Simulation summary

1. reaction Rh(CH2CHCHCH2)(Cp)* → Rh(CH2CHCCH2)(Cp)* + H* on Rh(211) precovered with 7.3 CO per nm², slab cell with a surface area of 1.78 nm²: rev-vdW-DF2 C-H distance in the transition state (breaking bond) 1.47 Å, magnitude of the transition state's imaginary frequency (rigid slab) 886 cm-1, net Bader charge on the adsorbate in the transition state 0.61 e, zero-point correction to the forward barrier -0.16 eV
2. Zn substituting for Hf near the a-HfO2/a-InGa3Zn2O8 interface, a-InGa3Zn2O8 side, 0.1 Å from interface 1, site with 6 O nearest neighbors: HSE06 (remark: one site in one model; includes a wider rearrangement of the stack; involves a charge at which the stack's own anions bond to each other; not converged with the cell's size; its depth differs with its charge; this method missed its lab check) transition level above valence band of amorphous InGa3Zn2O8 (+1/-2) 1.71 eV, transition level below conduction band of amorphous InGa3Zn2O8 (+1/-2) 1.15 eV, transition level above valence band of amorphous HfO2 (+1/-2) 1.15 eV, transition level below conduction band of amorphous HfO2 (+1/-2) 4.41 eV
3. α-Al2O3, complex of substitutional fluorine on the oxygen site and substitutional zirconium on the aluminum site, charge -1, spin 1/2, about C1 symmetry, nucleus: Zr with 5 O at 2.06 to 2.37 Å and 1 F at 2.11 Å, part of the defect and with the most spin: r²SCAN on HSE06 geometries (remark: hardly checked against measurements for such a metal; the orbital term is left out, and may be large; the isotropic part lacks core polarization; in a test radical the isotropic part was over 25% off the all-electron value) axial ⁹¹Zr hyperfine coupling b (A∥ = a + 2b) 20.4 MHz
4. rutile TiO2 (P42/mnm), substitutional silver on the titanium site, charge +1, atom: O with 2 Ti at 1.95 to 2.01 Å and 1 Ag at 2.00 Å, 2.0 Å from the defect: r²SCAN ΔSCF (remark: such values missed their lab check; metastable, as the same atoms form a lower defect) initial-state part of the O 1s shift (relative to the perfect crystal) 0.63 eV
5. MgZnO2 (Pmc21), Rh on Mg's site, an ordered alloy: HSE06 (remark: less sure for a partly filled d or f shell; the host's gap may be too narrow) transition level above valence band (+3/+2) 0.48 eV, transition level below conduction band (+3/+2) 3.39 eV, transition level above valence band (+2/+1) 0.89 eV, transition level below conduction band (+2/+1) 2.97 eV, transition level above valence band (+1/0) 1.79 eV, transition level below conduction band (+1/0) 2.08 eV
6. reaction Ru(hfac)2(CO)2(g) + 17 H2(g) → Ru(s) + 6 CO(g) + 6 CH4(g) + 12 HF(g), hfac: hexafluoroacetylacetonate: optB88-vdW//rev-vdW-DF2 (remark: this method missed its lab check, putting depositions too far uphill) electronic reaction energy -6.39 eV, reaction free energy with each gas at 1 bar (200 °C) -10.85 eV, reaction free energy with each gas at 1 bar (300 °C) -12.15 eV, reaction free energy with each gas at 1 bar (400 °C) -13.40 eV
7. bond scission of adsorbed SiF2 that gives SiF* and F* on iridium (100): harmonic transition-state theory on RPBE//rev-vdW-DF2 log10 of the forward rate constant in s⁻¹ (200 °C) 2.3, log10 of the forward rate constant in s⁻¹ (300 °C) 4.1, log10 of the forward rate constant in s⁻¹ (400 °C) 5.4, log10 of the backward rate constant in s⁻¹ (300 °C, per site at unit coverages) 7.9, log10 of the reaction probability per collision from the gas (300 °C) 0.0
8. h-BN, complex of substitutional aluminum on the boron site and a nitrogen-on-boron antisite defect, at the measured lattice, charge +1, spin 1/2, about C1 symmetry, nucleus: N with 1 N at 1.34 Å, 1 B at 1.46 Å and 1 Al at 1.80 Å, 1.34 Å from the atom with the most spin: HSE06 net p spin on the atom (in its PAW sphere) 0.083 electrons